DFT results

[the Boltzmann equation for a metal (on r2SCAN's electron-phonon coupling, with PBEsol's spin-orbit correction)] hexagonal Sc₂TaReC₄ [No. 194], spin-orbit: if heavy: intrinsic (phonon-limited) resistivity ρ at 300 K = 29.41 μΩ·cm, electrical resistivity due to phonon scattering at 300 K in the direction of highest conductivity (r²SCAN plus any spin-orbit coupling correction) = 20.28 μΩ·cm, resistivity anisotropy ρ_max/ρ_min (r2SCAN, with any spin-orbit correction) = 14.56, r2SCAN electron mean free path at 300 K, including any spin-orbit correction = 25.4 nm, τ_Drude (300 K, r2SCAN, SOC-corrected where applicable) = 42.7 fs, r2SCAN resistivity of a square wire of width 8 nm at 300 K, including any spin-orbit correction = 56.0 μΩ·cm
[phonons alone in r2SCAN, at 300 K] tetragonal Ru₄AlSi₃ [No. 123], spin-orbit: if heavy: intrinsic (phonon-limited) resistivity ρ at 300 K = 5.32 μΩ·cm, r2SCAN electron mean free path at 300 K, including any spin-orbit correction = 31.4 nm
[phonons alone in PBEsol, with the spins held in order, at 300 K] XA-type Fe₂CoSi: intrinsic (phonon-limited) resistivity ρ at 300 K = 10.27 μΩ·cm, phonon-limited electron MFP at 300 K = 15.5 nm
[the Boltzmann equation for a metal (on r2SCAN's electron-phonon coupling, with PBEsol's spin-orbit correction)] rhombohedral Th₄C₃Sb [No. 166], spin-orbit: if heavy: intrinsic (phonon-limited) resistivity ρ at 300 K = 51.47 μΩ·cm, electrical resistivity due to phonon scattering at 300 K in the direction of highest conductivity (r²SCAN plus any spin-orbit coupling correction) = 35.11 μΩ·cm, resistivity anisotropy ρ_max/ρ_min (r2SCAN, with any spin-orbit correction) = 21.66, 300 K mean free path of conduction electrons = 5.1 nm, τ_Drude (300 K, r2SCAN, SOC-corrected where applicable) = 10.3 fs, r2SCAN resistivity of a square wire of width 8 nm at 300 K, including any spin-orbit correction = 49.3 μΩ·cm